DFT results

## amorphous phase of In-Ga-Zn-O with 3:1:1 cation stoichiometry, O atom (bonded to 3 In and 1 Ga at 1.91 to 2.46 Å), defect-free, melt-quenched sample 5
LAK on r2SCAN geometries results
remark: such values missed their lab check; a learned potential made the glass
¹⁷O quadrupole coupling constant (C_Q): 3.47 MHz

## a-InZnO (In:Zn = 5:1), O atom (bonded to 3 In and 1 Zn at 2.11 to 2.19 Å), defect-free, melt-quenched sample 3
r2SCAN with semicore states results
remark: such values missed their lab check; a learned potential made the glass
¹⁷O quadrupole coupling constant (C_Q): -1.11 MHz

## amorphous phase of In-Ga-Zn-O with 5:1:6 cation stoichiometry, O atom (bonded to 2 In and 2 Zn; 3.63 Å from the defect) at an O vacancy holding one H (charge +1; as H on metal; the missing O was bonded to 3 In and 1 Zn; nearest metals Zn at 2.0 Å, In at 2.3 Å, In at 2.4 Å, In at 2.8 Å and In at 2.8 Å)
HSE06 on r2SCAN geometries results
remark: such values missed their lab check; a learned potential made the glass
¹⁷O quadrupole coupling constant (C_Q): 2.74 MHz

## a-InGaO (In:Ga = 1:1), O atom (bonded to 4 In; 3.77 Å from the defect) at an O vacancy (charge +2; the missing O was bonded to 3 In and 1 Ga; nearest metals In at 2.1 Å, Ga at 2.2 Å, In at 2.3 Å, In at 2.6 Å and Ga at 3.4 Å)
HSE06 on r2SCAN geometries results
remark: such values missed their lab check; a learned potential made the glass
¹⁷O quadrupole coupling constant (C_Q): 1.99 MHz

## a-GaZnO (Ga:Zn = 1:5), O atom (of a hydroxyl; neighbours Zn at 2.02 Å (which has 4 O), Zn at 2.10 Å (4 O), Zn at 2.10 Å (4 O); H at 0.968 Å; 0.97 Å from the defect) at an O vacancy holding two H (charge +2; as one H on metal and a hydroxyl; the missing O was bonded to 1 Ga and 3 Zn; nearest metals Ga at 1.8 Å, Zn at 1.9 Å, Zn at 2.5 Å, Ga at 3.2 Å and Zn at 3.2 Å)
HSE06 on r2SCAN geometries results
remark: such values missed their lab check; a learned potential made the glass
¹⁷O quadrupole coupling constant (C_Q): -6.80 MHz
EFG tensor asymmetry: 0.40

## amorphous Ga-Zn oxide (Ga:Zn = 5:1), O atom (bonded to 3 Ga at 1.83 to 1.89 Å) (the higher in coupling of 2 such), defect-free, quenched sample 8
LAK on r2SCAN geometries results
remark: such values missed their lab check; a learned potential made the glass
¹⁷O quadrupole coupling constant (C_Q): 6.15 MHz

## a-InZnO (In:Zn = 1:2), O atom (bonded to 2 In and 2 Zn; 2.54 Å from the defect) at an O vacancy (charge +2; the missing O was bonded to 2 In and 2 Zn; nearest metals Zn at 1.9 Å, In at 1.9 Å, Zn at 2.0 Å, In at 2.5 Å and Zn at 3.0 Å)
HSE06 on r2SCAN geometries results
remark: such values missed their lab check; a learned potential made the glass; the sign means little, as η is near 1
¹⁷O quadrupole coupling constant (C_Q): -2.18 MHz

## amorphous phase of In-Ga-Zn-O with 2:1:2 cation stoichiometry, O atom (bonded to 2 In and 1 Ga; to 2 In, 1 Ga and 1 Zn without the defect; 3.07 Å from the defect) at interstitial H (charge -1; as H on metal; nearest metals Zn at 1.7 Å, Zn at 1.7 Å, In at 3.2 Å, In at 3.2 Å and Zn at 3.5 Å)
DFT-r2SCAN results
remark: such values missed their lab check; a learned potential made the glass; usually not the lowest form at this charge
¹⁷O quadrupole coupling constant (C_Q): 2.34 MHz
EFG tensor asymmetry: 0.32

## amorphous phase of In-Ga-Zn-O with 2:3:1 cation stoichiometry, O atom (bonded to 1 In and 2 Ga at 1.83 to 2.58 Å), defect-free, melt-quenched sample 8
LAK on r2SCAN geometries results
remark: such values missed their lab check; a learned potential made the glass
¹⁷O quadrupole coupling constant (C_Q): 4.54 MHz

## a-InGaO (In:Ga = 1:5), O atom (bonded to 3 Ga; 3.16 Å from the defect) at an O vacancy holding one H (charge +1; as H on metal; the missing O was bonded to 3 Ga; nearest metals Ga at 2.0 Å, Ga at 2.1 Å, Ga at 2.2 Å, In at 3.5 Å and In at 3.7 Å)
DFT-r2SCAN results
remark: such values missed their lab check; a learned potential made the glass
¹⁷O quadrupole coupling constant (C_Q): 5.49 MHz
EFG tensor asymmetry: 0.67

## a-InGaO (In:Ga = 2:1), O atom (bonded to 3 In and 1 Ga; 3.83 Å from the defect) at an O vacancy holding one H (charge -1; as H on metal; the missing O was bonded to 1 In and 2 Ga; nearest metals In at 1.7 Å, Ga at 1.9 Å, Ga at 2.4 Å, In at 3.2 Å and Ga at 3.4 Å)
LAK on r2SCAN geometries results
remark: such values missed their lab check; a learned potential made the glass; it may ionize in a larger cell; metals trap two of the electrons, and in HSE06 such forms are almost never as stable as charge +1
¹⁷O quadrupole coupling constant (C_Q): -2.85 MHz

## a-Ga2O3, O atom (bonded to 3 Ga; 3.66 Å from the defect) at interstitial H (charge -1; as H on metal; nearest metals Ga at 1.5 Å, Ga at 2.2 Å, Ga at 2.7 Å, Ga at 2.8 Å and Ga at 2.9 Å)
DFT-r2SCAN results
remark: such values missed their lab check; a learned potential made the glass; usually not the lowest form at this charge
¹⁷O quadrupole coupling constant (C_Q): 5.96 MHz
EFG tensor asymmetry: 0.13

## a-InZnO (In:Zn = 2:1), O atom (bonded to 4 In; 3.93 Å from the defect) at an O vacancy holding one H (charge +1; as H on metal; the missing O was bonded to 3 In and 1 Zn; nearest metals Zn at 2.0 Å, In at 2.1 Å, In at 2.2 Å, In at 2.8 Å and In at 3.5 Å)
DFT-r2SCAN results
remark: such values missed their lab check; a learned potential made the glass
¹⁷O quadrupole coupling constant (C_Q): 0.55 MHz
EFG tensor asymmetry: 0.34

## a-GaZnO (Ga:Zn = 2:1), O atom (bonded to 3 Ga; 2.54 Å from the defect) at an O vacancy holding one H (charge +1; as H on metal; the missing O was bonded to 2 Ga and 1 Zn; nearest metals Ga at 1.9 Å, Zn at 2.0 Å, Ga at 2.5 Å, Ga at 2.5 Å and Zn at 3.5 Å)
DFT-r2SCAN results
remark: such values missed their lab check; a learned potential made the glass; includes a lasting rearrangement of the glass
¹⁷O quadrupole coupling constant (C_Q): 5.68 MHz
EFG tensor asymmetry: 0.09

## a-GaZnO (Ga:Zn = 1:1), O atom (bonded to 2 Ga at 1.77 to 1.78 Å), defect-free, melt-quenched sample 8
r2SCAN with semicore states results
remark: such values missed their lab check; a learned potential made the glass
¹⁷O quadrupole coupling constant (C_Q): -6.30 MHz

## amorphous In-Zn oxide (In:Zn = 1:1), O atom (bonded to 2 In and 2 Zn at 1.97 to 2.24 Å), defect-free, quenched sample 5
LAK on r2SCAN geometries results
remark: such values missed their lab check; a learned potential made the glass; the sign means little, as η is near 1
¹⁷O quadrupole coupling constant (C_Q): -1.00 MHz

## a-InGaO (In:Ga = 1:2), O atom (neighbours Ga at 1.85 Å (which has 4 O), Ga at 1.89 Å (5 O), Ga at 1.94 Å (5 O); 2.37 Å from the defect) at an O vacancy with one H 4.3 Å away (charge +1; as H on metal; the missing O was bonded to 1 In and 2 Ga; the metals nearest to the vacant site are Ga at 1.9 Å, In at 2.0 Å, Ga at 2.3 Å, In at 2.9 Å and Ga at 3.5 Å)
LAK on r2SCAN geometries results
remark: such values missed their lab check; a learned potential made the glass
¹⁷O quadrupole coupling constant (C_Q): 5.37 MHz
EFG tensor asymmetry: 0.38

## amorphous In-Ga-Zn oxide (In:Ga:Zn = 3:2:1), O atom (bonded to 3 In and 1 Zn; 3.37 Å from the defect) at an O vacancy holding one H (charge +1; as H on metal; the missing O was bonded to 1 In, 1 Ga and 2 Zn; nearest metals Ga at 1.9 Å, Zn at 2.3 Å, In at 2.5 Å, Zn at 2.6 Å and Ga at 3.2 Å)
LAK on r2SCAN geometries results
remark: such values missed their lab check; a learned potential made the glass; includes a lasting rearrangement of the glass
¹⁷O quadrupole coupling constant (C_Q): -2.22 MHz

## a-GaZnO (Ga:Zn = 1:2), O atom (bonded to 1 Ga and 3 Zn at 1.92 to 2.01 Å), defect-free, melt-quenched sample 7
LAK on r2SCAN geometries results
remark: such values missed their lab check; a learned potential made the glass
¹⁷O quadrupole coupling constant (C_Q): 1.91 MHz

## amorphous phase of In-Ga-Zn-O with 1:4:1 cation stoichiometry, O atom (bonded to 1 In, 1 Ga and 1 Zn; 3.18 Å from the defect) at interstitial H (charge +1; as a hydroxyl; nearest metals Ga at 2.4 Å, In at 2.7 Å, Ga at 3.0 Å, Zn at 3.1 Å and Ga at 3.4 Å)
DFT-r2SCAN results
remark: such values missed their lab check; a learned potential made the glass
¹⁷O quadrupole coupling constant (C_Q): 5.66 MHz
EFG tensor asymmetry: 0.82

## a-InGaZnO4, O atom (bonded to 1 In, 1 Ga and 1 Zn; 3.94 Å from the defect) at an O vacancy (charge +2; the missing O was bonded to 4 Zn; nearest metals Zn at 2.3 Å, Zn at 2.4 Å, Zn at 2.4 Å, Zn at 3.3 Å and Zn at 3.4 Å)
DFT-r2SCAN results
remark: such values missed their lab check; a learned potential made the glass
¹⁷O quadrupole coupling constant (C_Q): 4.73 MHz
EFG tensor asymmetry: 0.59

## a-In2O3, O atom (bonded to 4 In; 3.62 Å from the defect) at interstitial H (charge -1; as a hydroxyl; nearest metals In at 2.5 Å, In at 2.7 Å, In at 2.8 Å, In at 2.9 Å and In at 2.9 Å)
HSE06 on r2SCAN geometries results
remark: such values missed their lab check; a learned potential made the glass; it may ionize in a larger cell; metals trap two of the electrons, and in HSE06 such forms are almost never as stable as charge +1; includes a lasting rearrangement of the glass
¹⁷O quadrupole coupling constant (C_Q): 2.10 MHz

## amorphous In-Ga-Zn oxide (In:Ga:Zn = 1:3:2), O atom (bonded to 2 In and 1 Ga; 3.26 Å from the defect) at an O vacancy (charge 0; the missing O was bonded to 1 In, 1 Ga and 2 Zn; nearest metals In at 1.5 Å, Zn at 1.8 Å, Ga at 2.0 Å, Zn at 2.5 Å and Ga at 3.6 Å)
DFT-r2SCAN results
remark: such values missed their lab check; a learned potential made the glass
¹⁷O quadrupole coupling constant (C_Q): 5.03 MHz
EFG tensor asymmetry: 0.55

## amorphous In-Ga-Zn oxide (In:Ga:Zn = 4:1:1), O atom (bonded to 2 In and 1 Ga; to 2 In and 2 Ga without the defect; 2.51 Å from the defect) at an O vacancy with one H 3.5 Å away (charge -1; as H on metal; the missing O was bonded to 2 In and 1 Ga; the metals nearest to the vacant site are In at 1.7 Å, In at 1.8 Å, In at 2.1 Å, In at 3.0 Å and In at 3.6 Å)
HSE06 on r2SCAN geometries results
remark: such values missed their lab check; a learned potential made the glass; it may ionize in a larger cell; metals trap two of the electrons, and in HSE06 such forms are almost never as stable as charge +1
¹⁷O quadrupole coupling constant (C_Q): 4.72 MHz

## amorphous In-Ga-Zn oxide (In:Ga:Zn = 1:3:6), O atom (bonded to 1 In, 1 Ga and 2 Zn at 1.86 to 2.18 Å), defect-free, quenched sample 7
r2SCAN with semicore states results
remark: such values missed their lab check; a learned potential made the glass
¹⁷O quadrupole coupling constant (C_Q): 2.69 MHz

## amorphous phase of In-Ga-Zn-O with 10:1:1 cation stoichiometry, O atom (bonded to 3 In; 3.98 Å from the defect) at interstitial H (charge +1; as a hydroxyl; nearest metals In at 2.6 Å, Ga at 2.7 Å, In at 2.7 Å, In at 3.3 Å and In at 3.4 Å)
LAK on r2SCAN geometries results
remark: such values missed their lab check; a learned potential made the glass; includes a lasting rearrangement of the glass
¹⁷O quadrupole coupling constant (C_Q): 4.05 MHz

## amorphous phase of In-Ga-Zn-O with 2:1:3 cation stoichiometry, O atom (bonded to 4 Zn; 2.93 Å from the defect) at interstitial H (charge -1; as H on metal; nearest metals Zn at 1.7 Å, Zn at 1.7 Å, Zn at 2.6 Å, Zn at 2.7 Å and Zn at 3.0 Å)
DFT-r2SCAN results
remark: such values missed their lab check; a learned potential made the glass; usually not the lowest form at this charge; includes a lasting rearrangement of the glass
¹⁷O quadrupole coupling constant (C_Q): 1.35 MHz
EFG tensor asymmetry: 0.86

## amorphous phase of In-Ga-Zn-O with 5:1:3 cation stoichiometry, O atom (bonded to 2 In and 2 Zn; 2.59 Å from the defect) at interstitial H (charge -1; as H on metal; nearest metals In at 1.8 Å, In at 1.9 Å, Zn at 2.7 Å, Zn at 3.4 Å and In at 3.4 Å)
HSE06 on r2SCAN geometries results
remark: such values missed their lab check; a learned potential made the glass; usually not the lowest form at this charge; includes a lasting rearrangement of the glass
¹⁷O quadrupole coupling constant (C_Q): -0.80 MHz